trigonal CTa2 (P-3m1, trigonal), Re diffusing by the vacancy mechanism, substitutional on the Ta site, paired with V_Ta; optB86b-vdW on r2SCAN geometries (remark: not checked against measurements; a structure wasn't relaxed in its final electronic state); solute-vacancy binding energy (positive if they attract) 0.24 eV
GaF3(01-12) with a single GaF3 unit added, reaction Ga* + 3 F* + 3 HBr(g) → GaBr3(g) + 3 HF(g) at the added Ga atom (originally bonded to 6 F), in-plane supercell area: 2.01 nm2; RPBE//r2SCAN+rVV10 (remark: r2SCAN+rVV10 missed its lab check on which materials etch); overall reaction energy per atom removed -0.56 eV
diamond-cubic Ge, P at a substitutional site complexed with Bi at a substitutional site, at the measured lattice, charge 0, atom: Bi with 3 Ge at 2.71 Å and 1 P at 3.26 Å, part of the defect; r2SCAN ΔSCF (remark: such values missed their lab check, which had only other elements; one k-point can split like atoms by about 0.3 eV; the frozen core may make Bi's shifts too large); core-level Bi 4f binding-energy shift (relative to Bi on Ge's site at charge +1) -0.75 eV; initial-state part of the Bi 4f shift (relative to Bi on Ge's site at charge +1) -0.75 eV; final-state (screening) part of the Bi 4f shift (relative to Bi on Ge's site at charge +1) 0.00 eV
hydroxyl-terminated hexagonal La2O3(0001) with a surface OH density of 10.0 nm⁻², band of the O-H stretch of weakly hydrogen-bonded OH bonded to three La (the lower in wavenumber of 2 such; one mode per cell) at the reacting site before the step O-H* + MoO2Cl2 → O-MoO2Cl* + HCl, slab model with a cell area of 1.2 nm²; PBEsol (remark: not checked against measurements; one of several forms of this termination; rough, from few k-points); infrared intensity (per cell, summed over both in-plane directions) 60 km/mol
amorphous In-Ga-Zn oxide (In:Ga:Zn = 2:1:2), 14 O atoms (those within 4 Å of the defect) at an O vacancy holding one H (charge -1; as H on metal; the missing O was bonded to 1 In, 1 Ga and 1 Zn; nearest metals Ga at 1.5 Å, Zn at 1.9 Å, In at 2.0 Å, Zn at 3.4 Å and Zn at 3.7 Å); r2SCAN (remark: not checked against measurements; a learned potential made the glass; it may ionize in a larger cell; metals trap two of the electrons, and in HSE06 such forms are almost never as stable as charge +1; without the cell's charged background, about 0.2 eV higher per unit of positive charge); mean initial-state O 1s binding-energy shift (relative to the same atoms without the defect) -0.02 eV
hexafluoroacetylacetone (enol) adsorbed on Si(110), with one H on each top Si atom, coverage 0.80 per nm², intact; r2SCAN+rVV10 (remark: at best metastable, as a reacted form is lower in r2SCAN+rVV10); net Bader charge on the adsorbate -0.05 e; vacuum level shift on adsorption 0.04 eV
alpha-cristobalite SiO2 (101) surface carrying 4.9 × 10¹⁴ single silanols/cm², band of the antisymmetric C-H stretch of CH3 bonded to Si (4 modes per cell) at the reacting site after the step O-H* + SiMe3(OMe) → O-SiMe2(OMe)* + CH4, slab model with a cell area of 1.6 nm²; PBEsol (remark: the product may have lower forms); mean length of the stretching bonds 1.103 Å
beta-N4Si3, N vacancy complexed with a Ti dopant on a Si site, N site in a shell of 3 Si, mean radius 1.74 Å, charge states -1 and -2 with net moments of 0 μB and 1 μB respectively, the -1 state being metastable; r2SCAN (remark: such energies were too low in their lab check); vertical emission energy if radiative (electron capture at charge -1) 1.15 eV; vertical photoionization energy (electron release from charge -2) 2.35 eV; vertical emission energy if radiative (hole capture at charge -2) 2.64 eV; vertical photoionization energy (hole release from charge -1) 3.84 eV